Calculated properties

[DFT-PBEsol] Sr6AgIn (C2/m, monoclinic): density of states N(E) averaged over approximately E_F ± 0.4 eV = 0.972 states/eV per atom
[DFT-HSE06] PbO2 (lead dioxide) (Pnma, orthorhombic), Ga_Pb center, substitution level 1/8: density of states N(E) averaged over approximately E_F ± 0.4 eV = 0.507 states/eV per atom
[r²SCAN+D3(BJ)] ZrMo3S7Cl (P1, triclinic), well-separated dopants: density of states N(E) averaged over approximately E_F ± 0.4 eV = 0.338 states/eV per atom, E_int of the pair (< 0 for attraction) = 1.673 eV
[r²SCAN+SOC] Ta2W3MoN6 (P3m1, trigonal): density of states N(E) averaged over approximately E_F ± 0.4 eV = 0.582 states/eV per atom
[r²SCAN+D3(BJ)] Ta4NbWP6 (Imm2, orthorhombic), V_P^0 center (next to 2 Nb, 3 Ta and 1 W), 36 atoms per supercell: density of states N(E) averaged over approximately E_F ± 0.4 eV = 0.312 states/eV per atom
[DFT-PBEsol] RuPtNi2Al2 (P4mm), neutral Ru vacancy, 24-atom cell: density of states N(E) averaged over approximately E_F ± 0.4 eV = 0.787 states/eV per atom
[r²SCAN+rVV10] Heusler TiCo2Al (Fm-3m, cubic), In_Al center, substitution level 1/8: density of states N(E) averaged over approximately E_F ± 0.4 eV = 0.362 states/eV per atom, electron spin polarization in an energy window around E_F = 76.37 %, net spin magnetisation per cell = 8.005 μB, maximum local spin moment = 0.908 μB
[DFT-r2SCAN] Pt4Pd3Sb (C2/m), Ge substituting for Sb, 1 in 4 (remark: doubtful: the average over energy may be far from the value at the Fermi level itself, and can even change the other way): density of states N(E) averaged over approximately E_F ± 0.4 eV = 0.929 states/eV per atom
[WC] Rh7Sn (Fm-3m, cubic): density of states N(E) averaged over approximately E_F ± 0.4 eV = 1.137 states/eV per atom
[DFT-PBEsol] Zr2Nb2Ta4SiGe3 (I4mm, tetragonal): density of states N(E) averaged over approximately E_F ± 0.4 eV = 0.462 states/eV per atom, enthalpy of mixing ΔH_mix from the P4mm end members ZrNbTa2Ge2 and ZrNbTa2Si2 = -3.355 meV/atom
[DFT-r2SCAN] Sc4InGaN2 (P-6m2, hexagonal), V_In^0 center, 32 atoms per supercell: density of states N(E) averaged over approximately E_F ± 0.4 eV = 0.514 states/eV per atom
[HSEsol] VCrPd6 (P4/mmm, tetragonal): density of states N(E) averaged over approximately E_F ± 0.4 eV = 0.530 states/eV per atom, electron spin polarization in an energy window around E_F = 23.15 %, maximum local spin moment = 3.577 μB
[DFT-HSE06] CaSc2Zn9 (C2/m, monoclinic), Au_Zn center (site 2 of 3), substitution level 1/27: density of states N(E) averaged over approximately E_F ± 0.4 eV = 0.437 states/eV per atom
[HSEsol] CoNiB (Fdd2, orthorhombic): density of states N(E) averaged over approximately E_F ± 0.4 eV = 0.399 states/eV per atom
[DFT-r2SCAN] WSn3S5Se3 (Cm, monoclinic): density of states N(E) averaged over approximately E_F ± 0.4 eV = 0.387 states/eV per atom
[DFT-HSE06] Ti3TaN (Pm-3m, cubic): density of states N(E) averaged over approximately E_F ± 0.4 eV = 0.412 states/eV per atom
[DFT-PBEsol] Cu4Al (P213), Cd substituting for Al, 1 in 8: density of states N(E) averaged over approximately E_F ± 0.4 eV = 0.312 states/eV per atom
[DFT-HSE06] Ba4SrGaAl5 (P-6m2, hexagonal), Zn_Ga center, substitution level 1/4: density of states N(E) averaged over approximately E_F ± 0.4 eV = 0.546 states/eV per atom
[DFT-HSE06] MgCu6O8 (Fm-3m, cubic), Mg_i^0 center, 30 atoms per supercell: density of states N(E) averaged over approximately E_F ± 0.4 eV = 0.294 states/eV per atom
[DFT-r2SCAN] Ca2Zn2SiGe (P-6m2, hexagonal), V_Ca^0 center, 24 atoms per supercell: density of states N(E) averaged over approximately E_F ± 0.4 eV = 0.389 states/eV per atom
[DFT (LDA)] Co3IrGa4 (Pmmm, orthorhombic): density of states N(E) averaged over approximately E_F ± 0.4 eV = 0.580 states/eV per atom, maximum local spin moment = 0.048 μB
[GAM] La3SnO3 (C2/m, monoclinic), Bi_Sn center, substitution level 1/4 (remark: doubtful: the average over energy may be far from the value at the Fermi level itself, and can even change the other way): density of states N(E) averaged over approximately E_F ± 0.4 eV = 0.257 states/eV per atom
[HSE06+D3(BJ)] MoVSn2S8 (P3m1, trigonal): density of states N(E) averaged over approximately E_F ± 0.4 eV = 0.082 states/eV per atom, maximum local spin moment = 1.223 μB
[DFT-r2SCAN] MnFe2Co9 (P4/mmm, tetragonal), Ni_Fe center, 12.5% Ni doping: density of states N(E) averaged over approximately E_F ± 0.4 eV = 0.716 states/eV per atom, electron spin polarization in an energy window around E_F = -63.45 %, net spin magnetisation per cell = 99.61 μB, maximum local spin moment = 3.624 μB
[DFT-r2SCAN] Hf3Ta4C7 (P1, triclinic): density of states N(E) averaged over approximately E_F ± 0.4 eV = 0.245 states/eV per atom
[DFT (LDA)] rhombohedral antimony, Y_Sb center, 3.12% Y doping: density of states N(E) averaged over approximately E_F ± 0.4 eV = 0.263 states/eV per atom
[optB88-vdW] Hf2TiN3 (P21/m, monoclinic), Zr_Hf center (site 1 of 2), 12.5% Zr doping: density of states N(E) averaged over approximately E_F ± 0.4 eV = 0.365 states/eV per atom
[r²SCAN+SOC] V6AlSn (Pm-3): density of states N(E) averaged over approximately E_F ± 0.4 eV = 1.361 states/eV per atom
[DFT-r2SCAN] Ba2Mg4GaSn3 (C222, orthorhombic), Cd_Mg center (site 2 of 3), substitution level 1/12: density of states N(E) averaged over approximately E_F ± 0.4 eV = 0.332 states/eV per atom
[DFT-HSE06] Y2Pt3AlSi4 (P-4m2, tetragonal), Lu_Y center, substitution level 1/8: density of states N(E) averaged over approximately E_F ± 0.4 eV = 0.218 states/eV per atom
[HSEsol] Zr10Ti2PdIn3 (Pmm2, orthorhombic), dopants close together: density of states N(E) averaged over approximately E_F ± 0.4 eV = 0.847 states/eV per atom
[r²SCAN+SOC] TaW5Mo6 (Immm), neutral Mo vacancy (next to 2 Ta and 6 W), 24-atom cell: density of states N(E) averaged over approximately E_F ± 0.4 eV = 0.477 states/eV per atom